- ruthenium rhodium telluride RuRhTe4 (P21/c): r2SCAN meta-GGA lattice constant a 6.458 Å, lattice constant b 6.474 Å, lattice constant c 6.473 Å, density 8.767 g/cm³, mean distance to the nearest neighbour 2.659 Å, β of the conventional cell 90.03 °